DFT results

1. Se2SiTeY4 (No. 10): r2SCAN+rVV10 plasma frequency 3.78 eV, rms Fermi velocity 6.43 ×10⁵ m/s, resistivity times mean free path 23.3 ×10⁻¹⁶ Ω m², lowest plasma frequency 3.11 eV, highest plasma frequency 4.26 eV, resistivity times mean free path along best axis 18.9 ×10⁻¹⁶ Ω m²
2. Ag4Ca2GaZn3 (No. 115): DFT (r2SCAN) plasma frequency 5.72 eV, rms Fermi velocity 7.24 ×10⁵ m/s, resistivity times mean free path 11.7 ×10⁻¹⁶ Ω m², lowest plasma frequency 4.94 eV, highest plasma frequency 6.08 eV, resistivity times mean free path along best axis 10.2 ×10⁻¹⁶ Ω m²
3. La3Ni2Si4 (No. 12): DFT (r2SCAN) plasma frequency 3.10 eV, rms Fermi velocity 3.84 ×10⁵ m/s, resistivity times mean free path 20.6 ×10⁻¹⁶ Ω m², lowest plasma frequency 2.11 eV, highest plasma frequency 3.77 eV, resistivity times mean free path along best axis 14.2 ×10⁻¹⁶ Ω m²
4. Ca2NiSn2 (No. 59): DFT (r2SCAN) plasma frequency 2.77 eV, rms Fermi velocity 3.94 ×10⁵ m/s, resistivity times mean free path 28.0 ×10⁻¹⁶ Ω m², lowest plasma frequency 1.23 eV, highest plasma frequency 3.80 eV, resistivity times mean free path along best axis 15.2 ×10⁻¹⁶ Ω m²
5. Ca2Mg (No. 123): DFT (r2SCAN) plasma frequency 4.34 eV, rms Fermi velocity 5.36 ×10⁵ m/s, resistivity times mean free path 15.0 ×10⁻¹⁶ Ω m², lowest plasma frequency 4.17 eV, highest plasma frequency 4.43 eV, resistivity times mean free path along best axis 14.9 ×10⁻¹⁶ Ω m²
6. BiTiS3 (Pnma): r2SCAN+rVV10 plasma frequency 0.71 eV, rms Fermi velocity 1.37 ×10⁵ m/s, resistivity times mean free path 155 ×10⁻¹⁶ Ω m², lowest plasma frequency 0.47 eV, highest plasma frequency 1.02 eV, resistivity times mean free path along best axis 87.4 ×10⁻¹⁶ Ω m²
7. Mg2ScHf3N6 (C2/m): DFT (r2SCAN) plasma frequency 4.01 eV, rms Fermi velocity 7.81 ×10⁵ m/s, resistivity times mean free path 24.6 ×10⁻¹⁶ Ω m², lowest plasma frequency 3.43 eV, highest plasma frequency 4.40 eV, resistivity times mean free path along best axis 21.1 ×10⁻¹⁶ Ω m²
8. CuInNd (No. 189): DFT (r2SCAN) plasma frequency 3.08 eV, rms Fermi velocity 3.79 ×10⁵ m/s, resistivity times mean free path 20.7 ×10⁻¹⁶ Ω m², lowest plasma frequency 2.40 eV, highest plasma frequency 4.12 eV, resistivity times mean free path along best axis 11.8 ×10⁻¹⁶ Ω m²
9. Fe4MgTa (No. 216): DFT (r2SCAN) plasma frequency 3.32 eV, rms Fermi velocity 3.79 ×10⁵ m/s, resistivity times mean free path 18.5 ×10⁻¹⁶ Ω m², spin polarisation of current 48 %
10. β-AsPd2: DFT (r2SCAN) plasma frequency 4.03 eV, rms Fermi velocity 4.21 ×10⁵ m/s, resistivity times mean free path 14.7 ×10⁻¹⁶ Ω m², lowest plasma frequency 3.82 eV, highest plasma frequency 4.13 eV, resistivity times mean free path along best axis 14.0 ×10⁻¹⁶ Ω m²
11. B2NpRhRu2 (No. 65): DFT (r2SCAN) plasma frequency 3.62 eV, rms Fermi velocity 3.53 ×10⁵ m/s, resistivity times mean free path 15.8 ×10⁻¹⁶ Ω m², lowest plasma frequency 3.06 eV, highest plasma frequency 4.50 eV, resistivity times mean free path along best axis 11.1 ×10⁻¹⁶ Ω m²
12. CuPtSnS4 (Imma): DFT (r2SCAN) plasma frequency 2.89 eV, rms Fermi velocity 4.27 ×10⁵ m/s, resistivity times mean free path 25.8 ×10⁻¹⁶ Ω m², lowest plasma frequency 2.54 eV, highest plasma frequency 3.23 eV, resistivity times mean free path along best axis 19.2 ×10⁻¹⁶ Ω m²
13. ordered Hf2NiSb0.5P0.5 (No. 6): DFT (r2SCAN) plasma frequency 2.83 eV, rms Fermi velocity 2.96 ×10⁵ m/s, resistivity times mean free path 20.2 ×10⁻¹⁶ Ω m², lowest plasma frequency 1.66 eV, highest plasma frequency 4.02 eV, resistivity times mean free path along best axis 11.1 ×10⁻¹⁶ Ω m²
14. CaAuSb (P63mc): DFT (r2SCAN) plasma frequency 1.14 eV, rms Fermi velocity 7.41 ×10⁵ m/s, resistivity times mean free path 302 ×10⁻¹⁶ Ω m², lowest plasma frequency 0.44 eV, highest plasma frequency 1.36 eV, resistivity times mean free path along best axis 218 ×10⁻¹⁶ Ω m²
15. InLa8Mg2 (No. 12): DFT (r2SCAN) plasma frequency 2.27 eV, rms Fermi velocity 2.53 ×10⁵ m/s, resistivity times mean free path 26.0 ×10⁻¹⁶ Ω m², lowest plasma frequency 1.98 eV, highest plasma frequency 2.50 eV, resistivity times mean free path along best axis 21.9 ×10⁻¹⁶ Ω m²
16. Ag2Ba3Mg9 (No. 71): DFT (r2SCAN) plasma frequency 3.13 eV, rms Fermi velocity 4.17 ×10⁵ m/s, resistivity times mean free path 23.8 ×10⁻¹⁶ Ω m², lowest plasma frequency 2.77 eV, highest plasma frequency 3.55 eV, resistivity times mean free path along best axis 19.9 ×10⁻¹⁶ Ω m²
17. AgPt3Sc4 (No. 166): DFT (r2SCAN) plasma frequency 4.66 eV, rms Fermi velocity 4.88 ×10⁵ m/s, resistivity times mean free path 12.1 ×10⁻¹⁶ Ω m², lowest plasma frequency 4.50 eV, highest plasma frequency 4.73 eV, resistivity times mean free path along best axis 11.6 ×10⁻¹⁶ Ω m²
18. Ca2Cu3Zn2 (No. 12): DFT (r2SCAN) plasma frequency 5.44 eV, rms Fermi velocity 7.16 ×10⁵ m/s, resistivity times mean free path 12.7 ×10⁻¹⁶ Ω m², lowest plasma frequency 3.56 eV, highest plasma frequency 6.25 eV, resistivity times mean free path along best axis 9.85 ×10⁻¹⁶ Ω m²
19. CdO7P2Yb (No. 2): DFT (r2SCAN) plasma frequency 1.11 eV, rms Fermi velocity 1.19 ×10⁵ m/s, resistivity times mean free path 130 ×10⁻¹⁶ Ω m², lowest plasma frequency 1.00 eV, highest plasma frequency 1.17 eV, resistivity times mean free path along best axis 118 ×10⁻¹⁶ Ω m²
20. NaO8Rh3Tl2 (No. 160): DFT (r2SCAN) plasma frequency 0.37 eV, rms Fermi velocity 1.21 ×10⁵ m/s, resistivity times mean free path 496 ×10⁻¹⁶ Ω m², lowest plasma frequency 0.33 eV, highest plasma frequency 0.44 eV, resistivity times mean free path along best axis 372 ×10⁻¹⁶ Ω m²
21. TiPd5Au4 (C2/m): DFT (r2SCAN) plasma frequency 3.63 eV, rms Fermi velocity 4.43 ×10⁵ m/s, resistivity times mean free path 18.3 ×10⁻¹⁶ Ω m², lowest plasma frequency 3.02 eV, highest plasma frequency 4.28 eV, resistivity times mean free path along best axis 15.5 ×10⁻¹⁶ Ω m²
22. Ba3CuSi2 (No. 62): DFT (r2SCAN) plasma frequency 1.54 eV, rms Fermi velocity 2.28 ×10⁵ m/s, resistivity times mean free path 50.1 ×10⁻¹⁶ Ω m², lowest plasma frequency 0.60 eV, highest plasma frequency 2.40 eV, resistivity times mean free path along best axis 21.5 ×10⁻¹⁶ Ω m²
23. BaLaS2 (No. 194): r2SCAN+rVV10 plasma frequency 3.38 eV, rms Fermi velocity 5.12 ×10⁵ m/s, resistivity times mean free path 23.0 ×10⁻¹⁶ Ω m², lowest plasma frequency 3.35 eV, highest plasma frequency 3.42 eV, resistivity times mean free path along best axis 21.8 ×10⁻¹⁶ Ω m²
24. CaPd3Sn2 (No. 12): DFT (r2SCAN) plasma frequency 3.26 eV, rms Fermi velocity 4.22 ×10⁵ m/s, resistivity times mean free path 21.1 ×10⁻¹⁶ Ω m², lowest plasma frequency 2.46 eV, highest plasma frequency 3.78 eV, resistivity times mean free path along best axis 15.7 ×10⁻¹⁶ Ω m²
25. SbTbZr (No. 139): r2SCAN+rVV10 plasma frequency 3.18 eV, rms Fermi velocity 3.24 ×10⁵ m/s, resistivity times mean free path 17.4 ×10⁻¹⁶ Ω m², lowest plasma frequency 2.63 eV, highest plasma frequency 3.42 eV, resistivity times mean free path along best axis 15.2 ×10⁻¹⁶ Ω m²
26. Al3SbV12 (No. 47): DFT (r2SCAN) plasma frequency 1.94 eV, rms Fermi velocity 1.31 ×10⁵ m/s, resistivity times mean free path 19.0 ×10⁻¹⁶ Ω m², lowest plasma frequency 1.80 eV, highest plasma frequency 2.04 eV, resistivity times mean free path along best axis 17.7 ×10⁻¹⁶ Ω m²
27. Zn4GaAl (Pmmm): DFT (r2SCAN) plasma frequency 10.45 eV, rms Fermi velocity 15.2 ×10⁵ m/s, resistivity times mean free path 7.15 ×10⁻¹⁶ Ω m², lowest plasma frequency 10.14 eV, highest plasma frequency 10.86 eV, resistivity times mean free path along best axis 6.61 ×10⁻¹⁶ Ω m²
28. CuPt5Zn4 (No. 123): DFT (r2SCAN) plasma frequency 7.16 eV, rms Fermi velocity 10.5 ×10⁵ m/s, resistivity times mean free path 10.5 ×10⁻¹⁶ Ω m², lowest plasma frequency 6.91 eV, highest plasma frequency 7.64 eV, resistivity times mean free path along best axis 10.3 ×10⁻¹⁶ Ω m²
29. Au5MgSb (No. 123): DFT (r2SCAN) plasma frequency 7.27 eV, rms Fermi velocity 10.5 ×10⁵ m/s, resistivity times mean free path 10.2 ×10⁻¹⁶ Ω m², lowest plasma frequency 7.13 eV, highest plasma frequency 7.54 eV, resistivity times mean free path along best axis 9.66 ×10⁻¹⁶ Ω m²
30. Cu3Ga4MgSr2 (No. 115): DFT (r2SCAN) plasma frequency 5.46 eV, rms Fermi velocity 6.62 ×10⁵ m/s, resistivity times mean free path 11.4 ×10⁻¹⁶ Ω m², lowest plasma frequency 4.41 eV, highest plasma frequency 5.92 eV, resistivity times mean free path along best axis 9.35 ×10⁻¹⁶ Ω m²
31. La4MgRu (F-43m): DFT (r2SCAN) plasma frequency 1.14 eV, rms Fermi velocity 1.30 ×10⁵ m/s, resistivity times mean free path 56.4 ×10⁻¹⁶ Ω m²
32. Ag2Sb2Sr (No. 129): r2SCAN+rVV10 plasma frequency 4.39 eV, rms Fermi velocity 8.80 ×10⁵ m/s, resistivity times mean free path 23.6 ×10⁻¹⁶ Ω m², lowest plasma frequency 1.51 eV, highest plasma frequency 5.27 eV, resistivity times mean free path along best axis 16.6 ×10⁻¹⁶ Ω m²